Computed values

ZrInSn (space group Cmcm), neutral In vacancy, 36-atom cell, from the pure elements / DFT-HSE06 (remark: doubtful: it includes the strain energy of another functional's geometry) / formation energy E_f 1.26 eV
CsRb2Au3Sb2 (space group C2/m) / AM05 / calculated band gap 1.12 eV